DFT results

| crystal | symmetry | functional | remark | elastic constant C11 [GPa] | elastic constant C12 [GPa] | elastic constant C44 [GPa] |
|---|---|---|---|---|---|---|
| body-centered cubic Ni | - | MACE-MPA-0 (machine-learned potential) | doubtful: the cell is unstable against strain in DFT | 181.4 | 219.6 | 159.0 |
| PO₂ | Fm3̄m | PET-MAD-S 1.6 (machine-learned potential) | doubtful: the cell is unstable against strain in DFT | 603.2 | -1.59 | -15.90 |